{"compound": "amorphous Ga-Zn-O with Ga:Zn = 2:1", "system": "O atom (bonded to 2 Ga and 2 Zn; 3.72 Å from the defect) at an O vacancy with one H 3.5 Å away (charge -1; as H on metal; the missing O was bonded to 2 Ga and 1 Zn; the metals nearest to the vacant site are Ga at 1.3 Å, Ga at 1.8 Å, Zn at 2.1 Å, Ga at 3.2 Å and Ga at 3.5 Å)", "method": "DFT (r2SCAN)", "remark": "such values missed their lab check; a learned potential made the glass; metals trap two of the electrons", "¹⁷O quadrupolar coupling constant C_Q [MHz]": 5.47, "electric field gradient asymmetry parameter": 0.45}